First-principles data

Crystal, Space group, System, Theory, Remark, Result
β-MgAgSb, -, "Si_Sb, 1 in 8", PET-OMat-S (machine-learned potential), -, substitution energy 1.0 eV
monoclinic Cu2GeSe3(010) surface, No. 9, 11.9 Å film, r2SCAN, -, ionization energy 4.9 eV
tetragonal Al5Rh4Ir, No. 83, -, r2SCAN+rVV10, doubtful, density of states within about 0.4 eV of the Fermi level 0.254 states/eV per atom
tetragonal PdPtFe2(110) surface, No. 123, 5.8 Å film, PBE, -, net magnetic moment 1.7 μB/atom
tetragonal InSc3N4, No. 139, -, LDA, -, calculated widest gap near the Fermi level 0.468 eV; calculated gap between filled and empty levels 0.468 eV
FeOCl-type ZrNBr, -, "2D sheet, 3 layers", HSE06@PBE, -, calculated smallest direct gap 3.126 eV
rhombohedral AgLi3H4F8, No. 166, -, PBEsol, -, density 2.989 g/cm³; mean distance to the nearest neighbour 1.392 Å; lattice constant a 6.434 Å; lattice constant c 13.23 Å; mean distance from Ag to its 6 nearest neighbours 2.366 Å; mean distance from Li to its 6 nearest neighbours 2.086 Å
monoclinic CoMo2S4(100) surface, No. 12, 11.3 Å film, PBEsol, -, work function 3.9 eV
trigonal Ge3SSeTe(11-20) surface, No. 156, 9.9 Å film, r2SCAN, -, ionization energy 4.8 eV
orthorhombic Pt2GeSi(100) surface, No. 31, 7.3 Å film, PBE, -, density of states within about 0.2 eV of the Fermi level 0.435 states/eV per atom
orthorhombic GeSi2, No. 74, -, PBEsol, -, calculated band gap 0.4 eV
YNaF4, -, "(11-20)-oriented film, about 8 Å thick ({110} on the underlying cubic axes)", HSEsol, -, calculated band gap 7.9 eV